{"compound": "cesium lanthanum zinc telluride (CsLaZnTe3)", "space_group": "Cmcm, orthorhombic", "system": "point defect Te_{Zn}⁰, vs. pure elements, 36 atoms/cell", "method": "r2SCAN meta-GGA", "remark": "doubtful: it includes the strain energy of another functional's geometry", "formation energy E_f [eV]": 2.15}
{"compound": "Cd2SnO4", "space_group": "Pbam", "method": "DFT-LDA", "theoretical energy band gap [eV]": 0.42}
{"compound": "ordered HfS1.5Se0.5", "space_group": "Cm, monoclinic", "system": "two-dimensional crystal, N = 2 layers", "method": "MACE-MPA-0+D3(BJ) (machine-learned potential)", "cleavage energy E_cl [J/m2]": 0.41}
{"compound": "Ti2N2O", "space_group": "Cmc21, orthorhombic", "system": "(010) face, t_film = 9.1 Å", "method": "DFT (PBE)", "mean nearest-neighbor separation [Å]": 1.825, "slab thickness d between the centres of the outermost atoms [Å]": 8.810, "shortest interatomic distance [Å]": 1.762}
{"compound": "W3MoSe4Te4", "space_group": "Pm, monoclinic", "system": "point defect W_{Te}⁰ (site 4 of 4), vs. pure elements, 24 atoms/cell", "method": "rVV10", "formation energy E_f [eV]": 3.86}
{"compound": "CuPt-type In0.5Ga0.5As", "system": "(11-20) face, t_film = 6.2 Å", "method": "DFT (PBEsol)", "ionization potential [eV]": 4.98}
{"compound": "calcite-type InBO3", "space_group": "R-3c, rhombohedral", "system": "point defect V_{In}⁰, vs. pure elements, 40 atoms/cell", "method": "r2SCAN meta-GGA", "formation energy E_f [eV]": 10.59}
{"compound": "B2 FeAl", "system": "(110) face, t_film = 10.2 Å", "method": "DFT (PBE)", "electron work function [eV]": 4.55}
{"compound": "barium zirconium titanium oxide (Ba2ZrTiO6)", "space_group": "P4mm, tetragonal", "method": "r2SCAN meta-GGA", "length of lattice vector a [Å]": 5.769, "length of lattice vector c [Å]": 4.194, "theoretical density [g/cm^3]": 6.064, "mean nearest-neighbor separation [Å]": 2.147, "average bond length from Ti to its 5 closest atoms [Å]": 1.950}
{"compound": "Bi3SbSe3Te3", "space_group": "Cm, monoclinic", "system": "two-dimensional crystal, N = 2 layers", "method": "DFT-LDA", "remark": "doubtful", "conduction band minimum below the vacuum level [eV]": 4.75}
{"compound": "Sc2Al2SiO8", "space_group": "Cm, monoclinic", "method": "DFT (PBE)", "remark": "doubtful", "m_e* [mₑ]": 1.74}
{"compound": "Zr2CN", "space_group": "C2/m", "system": "(010) surface, 6.6 Å film", "method": "DFT (PBE)", "mean nearest-neighbor separation [Å]": 2.168, "slab thickness d between the centres of the outermost atoms [Å]": 4.873, "shortest interatomic distance [Å]": 2.130}
{"compound": "NaLiAl2O4", "space_group": "C2/m", "system": "(010) surface, 4.3 Å film", "method": "DFT (PBEsol)", "theoretical energy band gap [eV]": 2.42}
{"compound": "Hf2GeSi3N8", "space_group": "Cm, monoclinic", "method": "DFT (PBEsol)", "m_e* [mₑ]": 0.36}
{"compound": "Nb-Mo compound NbMo", "space_group": "Cmmm, orthorhombic", "system": "(100) face, t_film = 4.8 Å", "method": "AM05", "electron work function [eV]": 3.18}
{"compound": "ordered Sn0.25Si0.25Ge0.5", "space_group": "R3m, rhombohedral", "method": "DFT (PBE)", "formation enthalpy [eV per atom]": 0.09}
{"compound": "sodium tantalum niobium oxide (Na2TaNbO6)", "space_group": "R3, rhombohedral", "method": "DFT (PBE)", "remark": "doubtful", "directionally averaged hole effective mass (harmonic mean) [mₑ]": 3.394}
{"compound": "Ta-W compound TaW6", "space_group": "C2/m, monoclinic", "system": "(001) face, t_film = 14.0 Å", "method": "DFT (PBE)", "DOS within ~0.2 eV of E_F [states/eV per atom]": 0.585}
{"compound": "R-Nb2O5", "method": "DFT (PBEsol)", "length of lattice vector a [Å]": 12.87, "unit-cell edge length b [Å]": 3.818, "length of lattice vector c [Å]": 3.949}
{"compound": "B20 MnSi", "space_group": "P213", "system": "(001) surface, 4.5 Å film", "method": "DFT (PBE)", "remark": "doubtful: it includes the strain energy of another functional's geometry", "surface energy per unit area [J/m2]": 2.05}
{"compound": "chalcopyrite GaP0.5As0.5", "system": "(110) face, t_film = 9.8 Å", "method": "DFT (PBEsol)", "surface energy per unit area [J/m2]": 0.80}
{"compound": "potassium silver titanium telluride (K2Ag2TiTe4)", "space_group": "P42/mcm, tetragonal", "method": "HSE06 hybrid DFT", "theoretical energy band gap [eV]": 1.45}
{"compound": "Fe2PCl", "space_group": "P4mm, tetragonal", "system": "two-dimensional crystal, N = 4 layers", "method": "rev-vdW-DF2", "cleavage energy E_cl [J/m2]": 0.44}
{"compound": "ordered Sn0.25Si0.5Ge0.25", "space_group": "Cm, monoclinic", "method": "DFT (PBE)", "theoretical density [g/cm^3]": 4.127, "mean nearest-neighbor separation [Å]": 2.464, "length of lattice vector a [Å]": 13.75, "unit-cell edge length b [Å]": 4.121, "length of lattice vector c [Å]": 7.139, "cell angle beta (conventional cell) [deg]": 99.97}
{"compound": "scandium silver germanide (ScAgGe)", "space_group": "P-62m, hexagonal", "system": "(10-10) face, t_film = 15.7 Å", "method": "PET-MAD-S 1.6 (machine-learned potential)", "surface energy per unit area [J/m2]": 1.52}
{"compound": "rhodium germanide (RhGe)", "system": "(100) surface slab, ~9 Å thick, outermost Ge replaced by As", "method": "WC", "DOS within ~0.2 eV of E_F [states/eV per atom]": 0.621}
{"compound": "hafnium oxide (HfO2)", "space_group": "P42/nmc, tetragonal", "measured": "HfO2 (phase not stated): smallest direct gap 5.9 eV", "method": "DFT (PBEsol)", "theoretical direct band gap [eV]": 4.579}
{"compound": "CuPt-ordered Ga0.5Al0.5As", "system": "(11-20) face, t_film = 8.0 Å", "method": "DFT-LDA", "remark": "doubtful: it includes the strain energy of another functional's geometry", "surface energy per unit area [J/m2]": 0.88}
{"compound": "cadmium zinc indium oxide (CdZn2In2O6)", "space_group": "R3m, rhombohedral", "system": "point defect Au_{Zn} (site 1 of 2), 1 out of 8", "method": "PBEsol+D3(BJ)", "remark": "doubtful: it includes the strain energy of another functional's geometry", "substitution energy [eV]": 4.23}
{"compound": "niobium tungsten molybdenum sulfide (NbW2MoS8)", "space_group": "Pmm2, orthorhombic", "system": "point defect Mo_{W}⁰ (site 2 of 2), 24-atom host supercell", "method": "PBE+D3(BJ)", "DOS within ~0.4 eV of E_F [states/eV per atom]": 0.240}
{"compound": "CrAlO2Cl2", "space_group": "Pmm2, orthorhombic", "system": "point defect N_{O} (site 2 of 2), dopant: N, 25%", "method": "PBE0", "remark": "doubtful", "theoretical max. energy gap near E_F [eV]": 2.212}
{"compound": "aluminum tantalum oxide (AlTaO4)", "space_group": "P2/c, monoclinic", "system": "(001) face, t_film = 9.8 Å", "method": "DFT-LDA", "conduction band minimum below the vacuum level [eV]": 4.14}